Calculated properties

[GGA-PBEsol] trigonal MoN₂Ti (No. 164), (101̄0) facet, slab thickness = 9.8 Å: nearest-neighbor distance averaged over all atoms = 2.076 Å, z_max − z_min of the slab's atomic positions = 8.599 Å, shortest interatomic contact = 1.970 Å
[GGA-PBE] O₂Ti(B), (100) facet, slab thickness = 5.9 Å: nearest-neighbor distance averaged over all atoms = 1.851 Å, z_max − z_min of the slab's atomic positions = 4.100 Å, shortest interatomic contact = 1.801 Å
[GGA-PBE] tetragonal Al₅CoNi₄ (No. 83), (110) facet, slab thickness = 4.6 Å: nearest-neighbor distance averaged over all atoms = 2.409 Å, z_max − z_min of the slab's atomic positions = 3.433 Å, shortest interatomic contact = 2.384 Å
[PBE+D3(BJ)] monoclinic ordered ZrSe₁.₅S₀.₅ (No. 8), 2D slab, 1L: nearest-neighbor distance averaged over all atoms = 2.618 Å, thickness between the outermost atoms = 3.226 Å, a = 3.726 Å, lattice constant b = 6.437 Å